{"formula": "Tl4PbTe3", "sg": "R-3m, rhombohedral", "xc": "r²SCAN+rVV10", "net spin moment [μB/atom]": 0.00}
{"formula": "half-Heusler ThRhSb", "xc": "DFT-PBE", "net spin moment [μB/atom]": 0.00}